| Crystal | Case | Method | Remark | Result |
|---|---|---|---|---|
| glassy Ga2O3 | O atom (bonded to 3 Ga; 3.36 Å from the defect) at interstitial H (charge -1; as a hydroxyl; nearest metals Ga at 2.5 Å, Ga at 2.5 Å, Ga at 2.7 Å, Ga at 3.2 Å and Ga at 3.2 Å) | LAK on r2SCAN geometries | such values missed their lab check; a learned potential made the glass; metals trap two of the electrons | nuclear quadrupole coupling constant C_Q of ¹⁷O 5.85 MHz |
| amorphous InGaZnO_x (In/Ga/Zn molar ratio 4/1/1) | O atom (bonded to 2 In and 1 Ga; 2.97 Å from the defect) at interstitial H (charge +1; as a hydroxyl; nearest metals In at 2.7 Å, Zn at 2.7 Å, Zn at 2.8 Å, In at 2.8 Å and In at 2.9 Å) | r2SCAN | such values missed their lab check; a learned potential made the glass | nuclear quadrupole coupling constant C_Q of ¹⁷O 4.91 MHz; EFG tensor asymmetry 0.51 |
| amorphous InGaO_x (In/Ga = 1/5) | O atom (bonded to 1 In and 2 Ga; 4.00 Å from the defect) at an O vacancy (charge +2; the missing O was bonded to 4 Ga; nearest metals Ga at 2.2 Å, Ga at 2.3 Å, Ga at 3.1 Å, Ga at 3.1 Å and Ga at 3.1 Å) | HSE06 on r2SCAN geometries | such values missed their lab check; a learned potential made the glass; includes a lasting rearrangement of the glass | nuclear quadrupole coupling constant C_Q of ¹⁷O 6.61 MHz |
| amorphous InZnO_x (In/Zn = 1/3) | O atom (bonded to 4 Zn; 3.21 Å from the defect) at an O vacancy (charge 0; the missing O was bonded to 2 In and 2 Zn; nearest metals Zn at 1.8 Å, In at 2.2 Å, In at 2.2 Å, Zn at 2.4 Å and Zn at 3.1 Å) | LAK on r2SCAN geometries | such values missed their lab check; a learned potential made the glass; it may ionize in a larger cell | nuclear quadrupole coupling constant C_Q of ¹⁷O 2.18 MHz |
| amorphous InGaZnO_x (In/Ga/Zn molar ratio 5/1/6) | O atom (bonded to 1 In and 3 Zn; 3.00 Å from the defect) at an O vacancy holding one H (charge +1; as H on metal; the missing O was bonded to 4 Zn; nearest metals Zn at 1.9 Å, Zn at 1.9 Å, Zn at 1.9 Å, Zn at 2.2 Å and Ga at 3.4 Å) | HSE06 on r2SCAN geometries | such values missed their lab check; a learned potential made the glass | nuclear quadrupole coupling constant C_Q of ¹⁷O 1.71 MHz |
| low-density amorphous structure of InGaZnO4 at 5.24 grams per cubic centimetre | O atom (bonded to 2 In and 1 Ga; to 2 In, 1 Ga and 1 Zn without the defect; 3.59 Å from the defect) at an O vacancy with one H 2.4 Å away (charge -1; as H on metal; the missing O was bonded to 1 Ga and 2 Zn; the metals nearest to the vacant site are Zn at 1.5 Å, Ga at 1.6 Å, Zn at 1.6 Å, Zn at 3.5 Å and Ga at 3.6 Å) | HSE06 on r2SCAN geometries | such values missed their lab check; a learned potential made the glass; metals trap two of the electrons, and in HSE06 such forms are almost never as stable as charge +1 | nuclear quadrupole coupling constant C_Q of ¹⁷O 4.48 MHz |
| amorphous InGaZnO_x (In/Ga/Zn molar ratio 3/2/1) | O atom (bonded to 2 In, 1 Ga and 1 Zn; 3.26 Å from the defect) at an O vacancy (charge +2; the missing O was bonded to 1 In, 1 Ga and 1 Zn; nearest metals In at 2.2 Å, Ga at 2.5 Å, Zn at 2.7 Å, Zn at 2.7 Å and In at 3.5 Å) | HSE06 on r2SCAN geometries | such values missed their lab check; a learned potential made the glass | nuclear quadrupole coupling constant C_Q of ¹⁷O -2.37 MHz |
| amorphous InZnO_x (In/Zn = 1/1) | O atom (bonded to 2 In and 2 Zn; 3.33 Å from the defect) at an O vacancy (charge +2; the missing O was bonded to 2 In and 2 Zn; nearest metals Zn at 2.4 Å, In at 2.5 Å, Zn at 2.7 Å, In at 2.8 Å and Zn at 2.9 Å) | r2SCAN | such values missed their lab check; a learned potential made the glass | nuclear quadrupole coupling constant C_Q of ¹⁷O -2.52 MHz; EFG tensor asymmetry 0.60 |
| amorphous In-Zn oxide (In:Zn = 2:1) | O atom (bonded to 2 In and 2 Zn; to 3 In and 1 Zn without the defect; 2.08 Å from the defect) at an O vacancy (charge +2; the missing O was bonded to 2 In and 1 Zn; nearest metals Zn at 1.5 Å, In at 2.1 Å, Zn at 2.7 Å, In at 2.9 Å and Zn at 3.1 Å) | HSE06 on r2SCAN geometries | such values missed their lab check; a learned potential made the glass | nuclear quadrupole coupling constant C_Q of ¹⁷O 3.91 MHz |
| amorphous InZnO_x (In/Zn = 1/2) | O atom (bonded to 2 In and 2 Zn at 1.90 to 2.32 Å), quenched structure 7, no defects | HSE06 on r2SCAN geometries | such values missed their lab check; a learned potential made the glass | nuclear quadrupole coupling constant C_Q of ¹⁷O -3.61 MHz |
| amorphous GaZnO_x (Ga/Zn = 2/1) | O atom (bonded to 2 Ga and 1 Zn; 3.51 Å from the defect) at an O vacancy (charge 0; the missing O was bonded to 3 Ga; nearest metals Ga at 1.6 Å, Ga at 1.7 Å, Zn at 3.4 Å, Zn at 3.4 Å and Ga at 3.5 Å) | r2SCAN | such values missed their lab check; a learned potential made the glass; includes a lasting rearrangement of the glass | nuclear quadrupole coupling constant C_Q of ¹⁷O 5.68 MHz; EFG tensor asymmetry 0.67 |
| amorphous In-Zn oxide (In:Zn = 5:1) | O atom (bonded to 4 In; 2.87 Å from the defect) at an O vacancy with one H 3.4 Å away (charge -1; as H on metal; the missing O was bonded to 3 In and 1 Zn; the metals nearest to the vacant site are In at 1.7 Å, In at 2.0 Å, In at 2.4 Å, In at 2.5 Å and Zn at 3.7 Å) | LAK on r2SCAN geometries | such values missed their lab check; a learned potential made the glass; the structure isn't a minimum in HSE06; it may ionize in a larger cell; metals trap two of the electrons, and in HSE06 such forms are almost never as stable as charge +1 | nuclear quadrupole coupling constant C_Q of ¹⁷O -3.08 MHz |